We ran LAK on r2SCAN geometries on an In atom (bonded to 5 O; 2.20 Å from the defect) at an O vacancy (charge +2; the missing O was bonded to 2 In and 2 Zn; nearest metals In at 2.2 Å, Zn at 2.2 Å, In at 2.4 Å, Zn at 2.5 Å and Zn at 3.2 Å) in amorphous In-Zn oxide (In:Zn = 1:5) (remark: such values missed their lab check, which had only other elements; a learned potential made the glass; the structure isn't a minimum in HSE06; the sign means little, as η is near 1) and found that its quadrupole coupling C_Q of ¹¹⁵In is -217 MHz.